- intermetallic La2Zn2In (space group P4/mbm), neutral interstitial lanthanum (La_i), 30-atom supercell, elemental reference states: WC (remark: doubtful: it includes the strain energy of another functional's geometry) defect formation enthalpy ΔHf 1.5 eV
- Sc3BC3 (space group P4/mmm), neutral missing carbon atom (v_C) (next to 6 Sc), 28-atom supercell, elemental reference states: HSE06 (remark: doubtful: it includes the strain energy of another functional's geometry) defect formation enthalpy ΔHf 0.6 eV
- aluminum niobium oxide (AlNbO4) (space group P21212), neutral missing oxygen atom (v_O) (next to 1 Al and 2 Nb), 24-atom supercell, elemental reference states: PBEsol defect formation enthalpy ΔHf 6.3 eV
- MgZrPdCu (space group F-43m), neutral Pd-on-Mg antisite, 32-atom cell, from the pure elements: MS1 (remark: doubtful: it includes the strain energy of another functional's geometry) defect formation enthalpy ΔHf 0.2 eV
- Zn2GeSiN4 (space group Pm), neutral silicon on the germanium site (Si_Ge), 32-atom supercell, elemental reference states: PBEsol defect formation enthalpy ΔHf -2.2 eV
- intermetallic Co5Ga3Sn2 (space group P21/m), neutral missing tin atom (v_Sn) (8-fold site), 40-atom supercell, elemental reference states: PBEsol (remark: doubtful: it relaxed to a cell whose proportions differ from the given one's by over 8%) defect formation enthalpy ΔHf 3.2 eV
- ZrCuSn (space group P31m), neutral Sn-on-Zr antisite, 27-atom cell, from the pure elements: PET-MAD-S 1.6 (machine-learned potential) defect formation enthalpy ΔHf 1.9 eV
- intermetallic CoAgAl2 (space group Fm-3m), neutral cobalt on the silver site (Co_Ag), 32-atom supercell, elemental reference states: r2SCAN defect formation enthalpy ΔHf -1.6 eV